{"compound": "rhombohedral double perovskite BiBa2SbO6", "method": "HSE06", "remark": "doubtful: the cell and its end members may not have kept one structure", "mixing energy relative to BaBiO3 and BaSbO3 in the R-3 structure [meV/atom]": -142.9}